First-principles data

We ran r2SCAN on cubic SrTiO₃ (Pm-3m) doped with Ta on 3.7% of the Ti sites (6.2×10²⁰ cm⁻³) (periodic array of neutral dopants, at the undoped r2SCAN lattice, no spin-orbit coupling) (remark: the same calculation in HSE06 missed its lab check; forms that distort the whole host were lower) and found that its calculated E_g(doped) − E_g(undoped), taken between host-like band edges is 0.074 eV. When Sc-doped InP (F-43m, 6.1×10²⁰ cm⁻³, 3.12% of In sites substituted) (periodic array of neutral dopants, at the undoped r2SCAN+rVV10 lattice, no spin-orbit coupling) is calculated with TASK on r²SCAN geometries (remark: the same calculation in HSE06 missed its lab check), the calculated E_g(doped) − E_g(undoped), taken between host-like band edges is 0.128 eV. When 2H-phase MoS₂ (P63/mmc) with 2.08% Te-for-S substitution (dopant concentration 7.7×10²⁰ cm⁻³) (bulk layered crystal, periodic array of neutral dopants, at the undoped r2SCAN+rVV10 lattice, no spin-orbit coupling) is calculated with HSE06 on r²SCAN+rVV10 geometries (remark: this method missed its lab check), the calculated E_g(doped) − E_g(undoped), taken between host-like band edges is -0.043 eV. We ran TASK on r²SCAN geometries on Si-doped InSb (F-43m, 4.5×10²⁰ cm⁻³, 3.12% of Sb sites substituted) (periodic array of neutral dopants, at the undoped r2SCAN+rVV10 lattice, no spin-orbit coupling) (remark: the same calculation in HSE06 missed its lab check) and found that its calculated E_g(doped) − E_g(undoped), taken between host-like band edges is 0.010 eV.